DFT results

Calculations on the recoil ejection of Br from the surface of initially bare monoclinic HfO2(-111), then modified (O replaced by 2 Br: 0.8 per nm²) (kick along the outward normal to the Br atom, which has 2 Br-Hf bonds to the surface and lies 0.20 Å below the highest atom, 1.31 nm² cell at 0 K, one trajectory after a recoil of 5.881 eV) with r2SCAN molecular dynamics (remark: the fragment may still share charge with the slab where its flight was stopped) yield a Br restoring force (t = 129.37 fs) of 0.48 eV/Å.